Compound  Space group  Functional  Energy of formation [eV per atom]
CaRuSi  P4/nmm  r2SCAN meta-GGA  -0.72
LuNaO2  R-3m  r2SCAN meta-GGA  -3.06
Zr3Ga5  Cmcm  r2SCAN meta-GGA  -0.67
SrMg4Ge2  P42/mnm  r2SCAN meta-GGA  -0.39
CdSbS2Cl  Pnma  r²SCAN+rVV10  -0.77
InAuDy  P-62m  GGA-PBEsol  -0.81
Ge3AsP2  C2/m  r2SCAN meta-GGA  -0.04
K2TeOF4  C2/c  r²SCAN+rVV10  -2.49